Compound; System; Theory; Remark; E_seg (best site, relative to the matching site in bulk TiSi2, negative if bound) [eV]
substitutional W (on Si) at the (011) twin interface in Strukturbericht C54 TiSi2; 0.88 solute atoms per nm², axes named a < b < c; RPBE; not checked against measurements; -0.32